r²SCAN+rVV10 predicts that the (100) surface of Hg2Zn3S5 [Imm2] (3.9 Å film) has a calculated smallest direct gap of 2.336 eV.

DFT-r2SCAN gives Bi substituting for Nb in Hf3NbN4 [R-3m] (1 in 4) a density of states within about 0.4 eV of the Fermi level of 0.312 states/eV per atom.